Simulation summary

Hf3GaC [Cmcm] was studied in PET-OMat-S (machine-learned potential), where its VRH shear modulus G equals 92.09 GPa, its aggregate Young's modulus Y (VRH) equals 228.2 GPa, its ν$_{VRH}$ equals 0.239, its polycrystalline longitudinal sound velocity equals 4.732 km s⁻¹, its transverse wave speed c$_T$ in a polycrystalline solid equals 2.771 km s⁻¹ and its Debye temperature Θ$_D$ from the average sound velocity equals 355.1 K.
Ba1 Ca2 Ga4 [Immm, no. 71] was studied in SevenNet-0 (machine-learned potential), where its VRH shear modulus G equals 12.81 GPa, its aggregate Young's modulus Y (VRH) equals 34.00 GPa, its ν$_{VRH}$ equals 0.327, its polycrystalline longitudinal sound velocity equals 3.441 km s⁻¹, its transverse wave speed c$_T$ in a polycrystalline solid equals 1.746 km s⁻¹ and its Debye temperature Θ$_D$ from the average sound velocity equals 191.8 K.
Within DFT (r2SCAN), Ti2GaAl3 [R-3m] is found to have a VRH shear modulus G of 102.5 GPa, an aggregate Young's modulus Y (VRH) of 240.1 GPa, a single-crystal elastic constant C11 of 258.5 GPa, a single-crystal elastic constant C12 of 51.08 GPa, a single-crystal elastic constant C13 of 54.66 GPa and a single-crystal elastic constant C33 of 258.2 GPa.
Ir1 Ni8 [I4/mmm, no. 139] was studied in SevenNet-l3i5 (machine-learned potential), where its VRH shear modulus G equals 87.42 GPa, its aggregate Young's modulus Y (VRH) equals 233.7 GPa, its single-crystal elastic constant C11 equals 390.8 GPa, its single-crystal elastic constant C12 equals 125.3 GPa, its single-crystal elastic constant C13 equals 201.0 GPa and its single-crystal elastic constant C33 equals 308.9 GPa.
Within PET-OMAD-S (machine-learned potential), In1 Si1 Ti2 [P4/mmm, no. 123] is found to have a VRH shear modulus G of 46.84 GPa, an aggregate Young's modulus Y (VRH) of 124.0 GPa, a single-crystal elastic constant C11 of 216.8 GPa, a single-crystal elastic constant C12 of 58.67 GPa, a single-crystal elastic constant C13 of 73.56 GPa and a single-crystal elastic constant C33 of 207.3 GPa.
CdZn3Se4 [I-42m] was studied in DFT-PBEsol, where its VRH shear modulus G equals 24.46 GPa, its aggregate Young's modulus Y (VRH) equals 64.84 GPa, its single-crystal elastic constant C11 equals 82.29 GPa, its single-crystal elastic constant C12 equals 52.10 GPa and its single-crystal elastic constant C13 equals 51.90 GPa.
ordered Sr$_{0.25}$Ca$_{0.75}$O [Pm$\bar{3}$m, no. 221] was studied in WC, where its VRH shear modulus G equals 72.85 GPa, its aggregate Young's modulus Y (VRH) equals 178.7 GPa, its single-crystal elastic constant C11 equals 215.0 GPa, its single-crystal elastic constant C12 equals 55.93 GPa and its single-crystal elastic constant C44 equals 68.72 GPa.
Within DFT (r2SCAN), Al5C3N [P63mc] is found to have a VRH shear modulus G of 124.7 GPa, an aggregate Young's modulus Y (VRH) of 303.1 GPa, a single-crystal elastic constant C11 of 357.0 GPa, a single-crystal elastic constant C12 of 120.0 GPa and a single-crystal elastic constant C13 of 60.74 GPa.
Nb6 Pd1 W1 [I4/mmm, no. 139] was studied in SevenNet-0 (machine-learned potential), where its VRH shear modulus G equals 16.21 GPa, its aggregate Young's modulus Y (VRH) equals 47.34 GPa, its single-crystal elastic constant C11 equals 230.5 GPa, its single-crystal elastic constant C12 equals 182.4 GPa, its single-crystal elastic constant C13 equals 184.5 GPa and its single-crystal elastic constant C33 equals 236.8 GPa.
Ru5Ni4 [I4/mmm] was studied in SevenNet-l3i5 (machine-learned potential), where its VRH shear modulus G equals 74.12 GPa, its aggregate Young's modulus Y (VRH) equals 204.1 GPa, its single-crystal elastic constant C11 equals 381.2 GPa, its single-crystal elastic constant C12 equals 201.4 GPa, its single-crystal elastic constant C13 equals 249.3 GPa and its single-crystal elastic constant C33 equals 326.8 GPa.
Within SG4, N2 Na1 V1 [Fd$\bar{3}$m, no. 227] is found to have a VRH shear modulus G of 17.88 GPa, an aggregate Young's modulus Y (VRH) of 50.86 GPa, a single-crystal elastic constant C11 of 122.0 GPa, a single-crystal elastic constant C12 of 102.9 GPa and a single-crystal elastic constant C44 of 27.18 GPa.
Within r²SCAN+D3(BJ), AlSBr [P21/m] (on the lattice of AlSCl) is found to have a VRH shear modulus G of 14.31 GPa, an aggregate Young's modulus Y (VRH) of 36.85 GPa and a ν$_{VRH}$ of 0.287.
Co1 Fe1 Mn2 N4 [I$\bar{4}$, no. 82] was studied in SevenNet-0 (machine-learned potential), where its VRH shear modulus G equals 24.07 GPa, its aggregate Young's modulus Y (VRH) equals 69.90 GPa, its single-crystal elastic constant C11 equals 277.4 GPa, its single-crystal elastic constant C12 equals 228.0 GPa, its single-crystal elastic constant C13 equals 226.3 GPa and its single-crystal elastic constant C33 equals 275.0 GPa.
Within PET-OMat-S (machine-learned potential), In4 S2 Se3 [C2/m, no. 12] is found to have a VRH shear modulus G of 21.57 GPa, an aggregate Young's modulus Y (VRH) of 54.94 GPa, a ν$_{VRH}$ of 0.273, a polycrystalline longitudinal sound velocity of 3.561 km s⁻¹, a transverse wave speed c$_T$ in a polycrystalline solid of 1.988 km s⁻¹ and a Debye temperature Θ$_D$ from the average sound velocity of 223.3 K.
Within DFT (r2SCAN), Ba6 O8 Zr1 [Fm$\bar{3}$m, no. 225] is found to have a VRH shear modulus G of 41.81 GPa, an aggregate Young's modulus Y (VRH) of 106.9 GPa, a single-crystal elastic constant C11 of 138.5 GPa, a single-crystal elastic constant C12 of 51.24 GPa and a single-crystal elastic constant C44 of 40.64 GPa.
Au1 In3 Pd12 [P4/mmm, no. 123] was studied in PET-OMat-S (machine-learned potential), where its VRH shear modulus G equals 33.99 GPa, its aggregate Young's modulus Y (VRH) equals 94.53 GPa, its single-crystal elastic constant C11 equals 163.1 GPa, its single-crystal elastic constant C12 equals 133.8 GPa, its single-crystal elastic constant C13 equals 134.9 GPa and its single-crystal elastic constant C33 equals 162.3 GPa.